Simulation summary

Calculations on the CoFe2B2(101) surface in No. 127 (d_slab = 7.6 Å) with DFT-r2SCAN (remark: doubtful) yield an E_vac − EF of 4.40 eV.

With SG4, we obtain for the Sn2Al2GaRhSc3(010) surface in No. 38 (d_slab = 6.0 Å) an E_vac − EF of 3.81 eV.

With DFT-HSE06, we obtain for the NbScC2(11-20) surface in No. 194 (d_slab = 4.8 Å) an E_vac − EF of 3.43 eV.

Calculations on the FeRu2Ta(110) surface in No. 225 (d_slab = 6.5 Å) with PBEsol+SOC yield an E_vac − EF of 4.82 eV.

With DFT-HSE06, we obtain for the Al4ZnIr5(110) surface in No. 123 (d_slab = 8.4 Å) an E_vac − EF of 5.08 eV.

Calculations on the RhPtLaGe2(100) surface in No. 129 (d_slab = 6.4 Å) with r²SCAN+SOC yield an E_vac − EF of 3.95 eV.

With r²SCAN+rVV10, we obtain for the ZnPd4Sc5(110) surface in No. 123 (d_slab = 6.9 Å) an E_vac − EF of 3.77 eV.

Calculations on the (10-11) surface of Ir4Ni in R-3m (7.0 Å film) with DFT-HSE06 yield an E_vac − EF of 5.15 eV.

Calculations on a (110) film of TiNb (about 14 Å thick, with Ta for the outermost Nb) with DFT (LDA) yield an E_vac − EF of 4.26 eV.

Calculations on the Sn2CuAu(11-20) surface in No. 148 (d_slab = 11.0 Å) with DFT-PBEsol yield an E_vac − EF of 4.38 eV.

Calculations on the NiFeMn2(100) surface in No. 119 (d_slab = 5.2 Å) with DFT-r2SCAN (remark: doubtful) yield an E_vac − EF of 4.11 eV.

With DFT-r2SCAN, we obtain for the In4Ni4Ca3(001) surface in No. 217 (d_slab = 3.8 Å) an E_vac − EF of 4.37 eV.